DFT results

1. Y5RuCu4, (110) film, about 7 Å thick: optPBE-vdW workfunction 3.6 eV
2. Ba2Bi2In3(1 0 0) (space group #12), 11.5 Å slab: hybrid DFT (HSE06) workfunction 3.3 eV
3. ordered ZrIn0.5Al0.5(1 0 0) (space group #119), 10.4 Å slab: DFT-PBEsol workfunction 3.9 eV
4. Pt (space group Fm-3m), (311) surface, 3.5 Å film: HSE12s workfunction 5.3 eV; vs measured: Pt (fcc, Fm-3m): work function 5.65 eV (polycrystal)
5. Ag6Ca2Zn(0001) (space group #164), 12.1 Å slab: DFT (r2SCAN) workfunction 4.0 eV
6. Ni2PdSc3(1 1 0) (space group #123), 8.9 Å slab: hybrid DFT (HSE06) workfunction 3.5 eV
7. Mg4Zr5(1 0 0) (space group #139), 4.7 Å slab: DFT (r2SCAN) workfunction 3.4 eV
8. Ga2LaSc(1 1 0) (space group #225), 5.0 Å slab: DFT-PBEsol workfunction 3.0 eV
9. Au2Zr(1 0 0) (space group #139), 3.5 Å slab: DFT (LDA) workfunction 4.5 eV
10. AuCuZr(11-20) (space group #187), 13.4 Å slab: DFT-PBEsol workfunction 4.4 eV
11. Mn2Zn5, (001) film, about 10 Å thick ({11-23} on the underlying hexagonal axes), with Ni for the outermost Mn: hybrid DFT (HSE06) (remark: doubtful) workfunction 4.1 eV
12. TeTi(0 0 1) (space group #62), 10.0 Å slab: DFT (LDA) workfunction 4.2 eV
13. Ir2TaZr(1 1 0) (space group #123), 8.4 Å slab: hybrid DFT (HSE06) workfunction 4.2 eV
14. Ni2PdSn4(1 1 0) (space group #12), 3.9 Å slab: DFT (r2SCAN) workfunction 4.6 eV
15. AuZn5(0 1 0) (space group #11), 12.0 Å slab: DFT-PBEsol workfunction 4.1 eV
16. Ag2In3Sn2(1 1 0) (space group #12), 8.4 Å slab: DFT (r2SCAN) workfunction 4.1 eV